Simulation summary

1. SrHfTe6, sheet: DFT (PBE) density of states within about 0.2 eV of the Fermi level 0.363 states/eV per atom
2. tantalum bromide Ta2Br [C2/m, no. 12]: LAK density of states within about 0.2 eV of the Fermi level 0.713 states/eV per atom, mean Fermi velocity 3.929 10⁵ m/s